DFT results

- Ta2W3 [Fmmm], +2% uniaxial strain along [100], other dimensions held: RPBE density of states within about 0.2 eV of the Fermi level 0.599 states/eV per atom
- HfZrTi2NbN5 [Imm2], +2% uniaxial strain along [010]: vdW-DF-cx density of states within about 0.2 eV of the Fermi level 0.411 states/eV per atom
- AuCuIn [P3m1]: DFT (LDA) density of states within about 0.2 eV of the Fermi level 0.330 states/eV per atom, mean Fermi velocity 9.667 10⁵ m/s
- Ag2CuIn [Pmm2]: DFT (PBE) density of states within about 0.2 eV of the Fermi level 0.340 states/eV per atom
- AgAl2Ta [I4/mmm]: WC density of states within about 0.2 eV of the Fermi level 0.673 states/eV per atom, mean Fermi velocity 3.104 10⁵ m/s
- Au3CdSn [P3m1], +1.2% shear strain between [11-20] and [0001]: DFT (LDA) density of states within about 0.2 eV of the Fermi level 0.261 states/eV per atom, energy relative to the unstrained cell 0.288 meV/atom, shear stress 0.391 GPa
- Pb3Zn [P63/mmc]: MS2 density of states within about 0.2 eV of the Fermi level 0.484 states/eV per atom
- Co2NiSi3 [P4/mmm]: DFT (PBEsol) density of states within about 0.2 eV of the Fermi level 0.654 states/eV per atom, Drude plasma energy (mean over directions) 4.939 eV, Drude plasma energy (in the basal plane) 5.372 eV, Drude plasma energy (along c) 3.931 eV, resistivity times mean free path, ρλ (mean over directions) 8.774 10⁻¹⁶ Ω m², resistivity times mean free path, ρλ (in the basal plane) 7.292 10⁻¹⁶ Ω m²